{"compound": "amorphous SiO2 with 4.1 OH/nm²", "system": "bis(ethylcyclopentadienyl)ruthenium adsorbed on a full inhibitor layer of (3-aminopropyl)triethoxysilane (bound by APTES + H* → SiC7H18NO2* + C2H6O; 1.4 per nm²), 1.45 nm² cell", "method": "rev-vdW-DF2//r2SCAN+rVV10", "remark": "not checked against measurements; one patch of a glass that a learned potential made; the slab has a lower form", "molecular adsorption energy (negative if bound) [eV]": -0.78}
{"compound": "amorphous Si3N4 with surface densities of 4.3 NH2 and 4.3 NH per nm²", "system": "MoCl5 adsorbed on a full inhibitor layer of acetic acid (bound by AcOH + NH2* → C2H3O2* + NH3; 4.3 per nm²), less one molecule per cell,, 1.16 nm² cell", "method": "HSE06-D3(BJ)//r2SCAN+rVV10", "remark": "not checked against measurements; one patch of a glass that a learned potential made; the slab has a lower form", "molecular adsorption energy (negative if bound) [eV]": -1.32}
{"compound": "clean Ru(0001)", "system": "(cyclopentadienyl)tris(dimethylamido)hafnium adsorbed on a full inhibitor layer of butanethiol (bound by BuSH → C4H9S* + ½ H2; 5.7 per nm²), less one molecule per cell,, 1.57 nm² cell", "method": "rev-vdW-DF2//r2SCAN+rVV10", "remark": "not checked against measurements", "molecular adsorption energy (negative if bound) [eV]": -0.60}